Calculated properties

Compound; Space group; System; Method; Remark; Result; experimental value
rhombohedral GaIn₂Sc₃N₆; R3; -; MACE-MPA-0 (machine-learned potential); -; "shear modulus (Hill average) 46.90 GPa; Young's modulus (Hill average) 124.0 GPa; highest zone-centre vibration of the computed cell 539.2 cm⁻¹; energy of mixing from ScInN2 and ScGaN2 in the P3m1 structure -8.116 meV/atom; Poisson's ratio (Hill average) 0.322; longitudinal speed of sound in a polycrystal 5.988 km/s"; -
ZrO2; P42/nmc; (100) surface, 5.4 Å film; RPBE; doubtful: it includes the strain energy of another functional's geometry; surface energy 1.44 J/m²; ZrO2 (tetragonal, P42/nmc): mean surface energy = 0.9 J/m² (powder, nanostructure, surface enthalpy, nanocrystalline, area from XRD crystallite size, oxide melt solution calorimetry)